DFT results

## hydroxyl-terminated wurtzite ZnO(0001) with bridging OH at a surface density of 5.6 nm⁻², surface Zn atom (bonded to 4 O; 1.3 Å below the adsorbate-free surface's top heavy atom; one of 2 alike) beside intact adsorbed CO2, surface concentration Γ = 0.92 nm⁻²
r2SCAN on r2SCAN+rVV10 geometries results
remark: the slab has an unscreened polarization field; a bond of the surface opens
ground-state q<sub>Bader</sub>(Zn): 1.29 e
final-state partial charge on Zn from Bader analysis, including the charge of the core hole: 1.88 e
spread of initial-state Zn 2p3/2 binding-energy shifts over like sites (maximum minus minimum): 0.23 eV